Computed values

Within r2SCAN+rVV10, orthorhombic Ca3ScTe4 (Cmmm, No. 65) is found to have a C11 of 84.3 GPa, a C12 of 13.5 GPa, a C13 of 41.9 GPa, a C22 of 114 GPa, a C23 of 12.5 GPa and a C33 of 82.5 GPa.
Within r²SCAN, SrAg2Zn3 (P6/mmm) is found to have a minimum silver–zinc bond distance d_min of 2.73 Å and a minimum strontium–silver bond distance d_min of 3.19 Å.
tetragonal Mn2ScS4 (P4_1, No. 76) was studied in HSE06, where its calculated bandgap equals 1.29 eV.
NbRhGe (Pnma) was studied in r²SCAN, where its minimum rhodium–germanium bond distance d_min equals 2.44 Å and its minimum niobium–germanium bond distance d_min equals 2.71 Å.